monoclinic C₁₄H₁₈Ag₂Cl₄N₂ (C2/m) by SevenNet-l3i5+D3(BJ) (machine-learned potential) (remark: doubtful: it relaxed to a cell whose proportions differ from the given one's by over 8%) -> volume per atom 10 Å3/atom
tetragonal CrMoN₂ (P4/mmm), under 9 GPa by PBEsol -> volume per atom 9 Å3/atom
CaLiGe (P63/mmc) by PBEsol (remark: without LO-TO splitting) -> ω_max(Γ) 403 cm-1
rhombohedral In₃GaN₄ (R3̄m), under 7.5 GPa by PBEsol -> calculated minimum direct energy gap 0.653 eV
CSe2 (Pbcn) by r2SCAN+rVV10 -> volume per atom 29 Å3/atom
tetragonal LaTa₂Ge₂ (I4/mmm), under biaxial strain of +1.5% in the (100) plane by TPSS -> calculated E_g 0.0 eV
monoclinic Au₂HgGeTe₂S₂ (C2) by PBEsol -> mean bond length between the Au site and its 4 nearest neighbours 2.742 Å
trigonal H₂Hg₂O₃ (P3̄m1) by rev-vdW-DF2 -> formation enthalpy -0.6 eV/atom